Calculated properties

- decomposition of chemisorbed or physisorbed AlH3Cl to surface-bound AlH3 and Cl on Al/Co-terminated CoAl(110): optB88-vdW//rev-vdW-DF2 (remark: this method puts whole depositions too far uphill) reaction energy for separately adsorbed reactants and products -0.09 eV
- SiFI2_ad → SiFI_ad + I_ad on TiSi2(021) (C49 phase, Si termination, axes b > c > a): RPBE//rev-vdW-DF2 (remark: not checked against measurements) reaction energy for separately adsorbed reactants and products -0.75 eV
- the reaction AlI* → Al* + I* on Mo(110): optB88-vdW//rev-vdW-DF2 (remark: this method puts whole depositions too far uphill) reaction energy for separately adsorbed reactants and products -0.49 eV
- bare Ru(0001) slab, reaction MoCl5 → MoCl4* + Cl*, 1.01 nm² periodic slab model: rev-vdW-DF2//r2SCAN+rVV10 (remark: not checked against measurements) reaction energy from the separated reactants to the adsorbed products, with the surface annealed -5.88 eV
- Si(110) surface with all other surface sites capped by H, reaction GeCl2(g) → GeCl2* (addition to dangling bonds; the Ge atom bridges the two sites) at two bonded surface atoms (bare Si and bare Si), 1.25 nm² simulation cell: RPBE//r2SCAN+rVV10 (remark: not checked against measurements) energy of reaction, from isolated reactants to product -0.60 eV
- the reaction SiHBr3* → SiHBr2* + Br* on Si-terminated Mo3Si(110): optB88-vdW//rev-vdW-DF2 (remark: not checked against measurements) reaction energy for separately adsorbed reactants and products -1.34 eV
- OH-terminated amorphous SiO2 (4.1 OH nm⁻²), reaction BuPO3H2 → O2P(OH)Bu* + H* (by O-H scission, opening one of the surface's Si-O bonds; BuPO3H2 = butylphosphonic acid), 1.45 nm² periodic slab model: optB88-vdW//r2SCAN+rVV10 (remark: not checked against measurements; one patch of a glass that a learned potential made; the slab has a lower form) reaction energy from the separated reactants to the adsorbed products, with the surface annealed -1.51 eV
- Ti(CH3CH(CH3)O)* → Ti* + CH3CH(CH3)O* on the Al-terminated Al3Ti(110) surface: rev-vdW-DF2 (remark: this method puts whole depositions too far uphill) reaction energy for separately adsorbed reactants and products 0.66 eV
- bare W(110) slab, reaction Si2Cl6 → Si(SiCl3)Cl2* + Cl* at a full inhibitor layer of (dimethylamino)trimethylsilane (bound by SiMe3(NMe2) → SiC5H14N* + ½ H2; 2.0 per nm²), less one molecule per cell,, 1.48 nm² periodic slab model: rev-vdW-DF2//r2SCAN+rVV10 (remark: not checked against measurements; other bonds change too) reaction energy to the adsorbed products, relative to the separated reactants -5.86 eV
- OH-terminated amorphous HfO2 (6.7 OH nm⁻²), reaction HfCl4 → HfCl3* + Cl* at a full inhibitor layer of butylphosphonic acid (bound by BuPO3H2 + OH* → PC4H10O3* + H2O; 3.3 per nm²), 1.19 nm² periodic slab model: HSE06-D3(BJ)//r2SCAN+rVV10 (remark: not checked against measurements; one patch of a glass that a learned potential made) reaction energy to the adsorbed products, relative to the separated reactants -1.47 eV
- conversion of adsorbed H2O and adsorbed iodine into adsorbed HI and adsorbed OH on Ni/Si-terminated NiSi(111): r2SCAN+rVV10//rev-vdW-DF2 (remark: not checked against measurements) reaction energy for separately adsorbed reactants and products 0.63 eV
- reaction TaCpN(CO)* → TaCpN* + CO* on N-terminated ε-TaN(10-11): optB88-vdW//rev-vdW-DF2 (remark: this method puts whole depositions too far uphill) reaction energy for separately adsorbed reactants and products 0.07 eV
- amorphous Si3N4 with 4.3×10¹⁴ cm⁻² NH2 and 4.3×10¹⁴ cm⁻² NH, reaction NH2* + Hthd → thd* + NH3 (Hthd = 2,2,6,6-tetramethyl-3,5-heptanedione (enol)), 2.33 nm² periodic slab model: r2SCAN+rVV10 (remark: not checked against measurements; its edge-sharing tetrahedra may be unusually reactive; one patch of a glass that a learned potential made; the slab has a lower form) reaction energy from the separated reactants to the separated products -0.44 eV
- the reaction CoHCl* → CoCl* + H* on Co(0001): rev-vdW-DF2 (remark: this method puts whole depositions too far uphill) reaction energy for separately adsorbed reactants and products -0.05 eV
- amorphous WO3 with 4.1 OH per nm² (a model of tungsten's native oxide), reaction C3H9Si* + H2 → C3H10Si + H* at a full inhibitor layer of (dimethylamino)trimethylsilane (bound by SiMe3(NMe2) + H* → SiC3H9* + C2H7N; 2.7 per nm²), 1.46 nm² cell: r2SCAN+rVV10 (remark: this method missed its lab check on layers' densities and losses; one patch of a glass that a learned potential made) reaction energy to the adsorbed products, relative to the separated reactants 1.17 eV, reaction energy from the separated reactants to the separated products 1.56 eV, ΔE_des (gaseous product) 0.39 eV
- surface reaction Hacac(ads) → acac(ads) + H(ads) on Ir(211), Hacac: acetylacetone (enol), acac: acetylacetonate: RPBE//rev-vdW-DF2 (remark: not checked against measurements) reaction energy for separately adsorbed reactants and products -0.67 eV